Simulation summary

Calculations on an H atom (neighbours Ga at 1.63 Å (which has 3 O), In at 2.25 Å (4 O); nearest O at 2.75 and 2.75 Å) at an O vacancy holding one H (charge 0; as H on metal; the missing O was bonded to 2 In and 1 Ga; nearest metals In at 1.7 Å, In at 2.0 Å, Ga at 2.2 Å, Zn at 3.4 Å and Zn at 3.5 Å) in amorphous indium gallium zinc oxide with an atomic ratio of In:Ga:Zn = 1:3:2 with r2SCAN (remark: not checked against measurements; a learned potential made the glass; this form is never the stable one in HSE06) yield an isotropic hyperfine constant A_iso of ¹H of 149 MHz, a smallest-magnitude principal value of the ¹H hyperfine tensor of 144 MHz, a ¹H A-tensor principal value (middle by absolute value) of 147 MHz and a strongest principal hyperfine coupling to the hydrogen-1 nucleus of 156 MHz. Calculations on an N atom (in C12H30HfN3; bonded to 2 C and Hf; one of 3 alike) of the adsorbed product of the step O-H* + Hf(NEt2)4 → O-Hf(NEt2)3* + HNEt2 on α-cristobalite SiO2(101) with 4.9 single silanols per nm² (coverage 0.61 per nm²) with HSE06 ΔSCF on r²SCAN+rVV10 geometries (remark: its lab check passed, but had no case like this; the product may have lower forms) yield a N 1s BE (vs. E_vac of the adsorbate-free surface, one-point calibration to experiment) of 402.80 eV. With PBE0-D3(BJ)//ωB97X-D3(BJ), we obtain for the reactant complex of the gas-phase reaction CH3C(O)OH + Si(CH3)(OSiH3)3 → CH4 + Si(OSiH3)3(OC(O)(CH3)) (singlet; second reactant: a molecular model of a methyl; surface modeled: a low-k organosilicate) (remark: not checked against measurements) a H − H(separated reactants) at 298 K of -31.9 kJ/mol. Calculations on the reaction Co(CO)3(NO)* → Co(CO)3* + NO* on Co/Si-terminated CoSi(100) precovered with 6.8 Cl per nm² (1.17 nm² cell) with harmonic transition-state theory on optB88-vdW//rev-vdW-DF2 (remark: the same calculation in rev-vdW-DF2 missed its lab check on clean surfaces' barriers; the surface itself rearranges; the layer rearranges into a higher form than its reference, and a lower one may exist; may be too fast, as any rise to the separated fragments isn't counted) yield a common logarithm of the reaction probability per surface collision from the gas phase at 300 °C, layer blocking not included of -5.4. Calculations on Mg/Hf co-substituted wurtzite AlN with cation-site fractions of 8.33% Mg and 8.33% Hf ((0001) film at -2% biaxial strain, one quasi-random Al40Mg4Hf4N48 cell, single domain) with LDA (remark: the same calculation in r2SCAN+rVV10 missed its lab check) yield an out-of-plane d33,f of a substrate-clamped film of 4.65 pm/V. Calculations on the gas-phase reaction MoF6 + cyclo[NHSiH2NHSiH2] → Mo(NHSiH2NHSiH2F)F5 (second reactant: a molecular model of a silazane ring of two Si; surface modeled: silicon nitride) with transition-state theory with Eckart tunneling on PBE0-D3(BJ)//ωB97X-D3(BJ) (remark: not checked against measurements; a structure keeps a stray imaginary mode; overstated, as the saddle lies below the reactants) yield a log₁₀ of the second-order rate constant (cm³ molecule⁻¹ s⁻¹) in the infinite-pressure limit at 100 °C of -14.0, a log₁₀ of the second-order rate constant (cm³ molecule⁻¹ s⁻¹) in the infinite-pressure limit at 200 °C of -14.3, a log₁₀ of the second-order rate constant (cm³ molecule⁻¹ s⁻¹) in the infinite-pressure limit at 300 °C of -14.4 and a log₁₀ of the second-order rate constant (cm³ molecule⁻¹ s⁻¹) in the infinite-pressure limit at 400 °C of -14.5. Calculations on Ir(cyclo[CCHCHCHCH])(cod) adsorbed on Ir(211) (cod: 1,5-cyclooctadiene) with rev-vdW-DF2 (remark: this method missed its lab check; some starts fell apart, so it may be short-lived) yield a formation energy relative to Ir(s), CH4(g) and H2(g) of 9.64 eV. With PBE0-D3(BJ)//ωB97X-D3(BJ), we obtain for the gas-phase electron-impact dissociative ionization NbFCl2 + e⁻ → Cl⁺ + NbFCl + 2e⁻ (remark: not checked against measurements) a 0 K thermochemical threshold energy of 17.37 eV.